Compound & Case & Functional & Remark & Zero-point energy correction [eV] \\
\hline
gaseous TiPh(OMe)3 & name: trimethoxo(phenyl)titanium & ωB97X-D3(BJ) & - & 5.898 \\
gaseous MnCp(CO)(PF3)⁺ & quartet, cation of: carbonyl(cyclopentadienyl)(trifluorophosphine)manganese & ωB97X-D3(BJ) & a ground state's spin is unsure & 2.843 \\
gaseous Cu(Me-amd)2⁻ & singlet, rearranged, anion of: bis(N,N'-dimethylacetamidinato)copper & ωB97X-D3(BJ) & - & 7.139 \\
gaseous NbCl5(PMe3) & name: pentachloro(trimethylphosphine)niobium & ωB97X-D3(BJ) & - & 3.351 \\
gaseous LaCl3(NMe3) & name: trichloro(trimethylamine)lanthanum & ωB97X-D3(BJ) & - & 3.432 \\
gaseous TeCl(NHtBu)⁻ & doublet, anion of: (tert-butylamido)chlorotellurium & ωB97X-D3(BJ) & - & 3.765 \\
gaseous BMe3(thf) & name: trimethyl(tetrahydrofuran)boron & ωB97X-D3(BJ) & - & 6.423 \\
gaseous Cu(nacnac)(SMe2)⁺ & doublet, cation of: (dimethyl sulfide)(N,N'-dimethyl-2,4-pentanediiminato)copper & ωB97X-D3(BJ) & - & 7.396 \\
gaseous YCl2(NiPr2)⁺ & doublet, cation of: dichloro(diisopropylamido)yttrium & ωB97X-D3(BJ) & - & 5.340 \\
gaseous SiF3(hmds) & name: (bis(trimethylsilyl)amino)trifluorosilane & ωB97X-D3(BJ) & - & 6.582 \\
gaseous V(NtBu)H3 & name: (tert-butylimido)trihydridovanadium & ωB97X-D3(BJ) & - & 4.007 \\
gaseous W(CO)4(PMe3)⁻ & doublet, anion of: tetracarbonyl(trimethylphosphine)tungsten & ωB97X-D3(BJ) & - & 4.011 \\